DFT results

We ran DFT (r2SCAN) on tetragonal CrAu4 intermetallic [#87] (remark: not the ground state) and found that its ΔH_f is -0.06 eV atom⁻¹.